At the LDA level, the lanthanum yttrium vanadium oxide LaYV2O8 (space group I-4m2) shows a mean electron mass of 1.06 electron masses.

According to PBE+rVV10L, intermetallic TiMo(100) surface (space group Cmmm) (4.8 Å thick layer) has a work function of 3.64 eV.

According to PET-MAD-S 1.6 (machine-learned potential), intermetallic HfTa3(010) surface (space group Cmmm) (9.5 Å thick layer) has a surface energy of 2.19 J/m².

According to PET-OMat-S (machine-learned potential), Ga4PAs2Sb(010) surface (space group Cm) (6.2 Å thick layer) has a surface energy of 0.54 J/m².